DFT results

At the DFT (r2SCAN) level, Li2Ba2US5 in C2/m shows a root-mean-square displacement of lithium atoms along a at 298 K of 0.129 Å, a √⟨u_b²⟩ of Li at 298 K of 0.125 Å, a r.m.s. amplitude of thermal vibration of Li along the c-axis at T = 298 K of 0.119 Å, a root-mean-square displacement of barium atoms along a at 298 K of 0.109 Å, a √⟨u_b²⟩ of Ba at 298 K of 0.092 Å and a r.m.s. amplitude of thermal vibration of Ba along the c-axis at T = 298 K of 0.130 Å. At the DFT (r2SCAN) level, delafossite silver aluminium oxide in R-3m shows a direction-averaged coefficient of linear thermal expansion (CLTE) at 300 K of 7.2 ppm/K, a mean coefficient of linear thermal expansion from 300 to 1000 K of 8.9 ppm/K, a full-QHA average linear expansion coefficient α at 300 K of 7.4 ppm/K, a mean Gruneisen coefficient γ(300 K) of 1.31, a (∂P/∂T)_V at 300 K of 3.6 MPa/K and a volumetric expansion from zero-point vibrations relative to the static lattice of 0.83 % of volume. According to DFT (r2SCAN), Gd2WO6 in P2/c (evaluated at temperature T = 600 K) has a κL ∥ a (within one 100 nm grain) of 1.9 W/(m·K), a b-axis lattice thermal conductivity of a single 100 nm grain of 2.2 W/(m·K) and a c-axis lattice thermal conductivity of a single 100 nm grain of 1.9 W/(m·K). According to DFT (r2SCAN), π-gadolinium orthoborate in C2/c (evaluated at temperature T = 300 K) has a 50% thermal conductivity accumulation frequency at 100 nm grain size of 72 1/cm and a 90% thermal conductivity accumulation frequency at 100 nm grain size of 233 1/cm.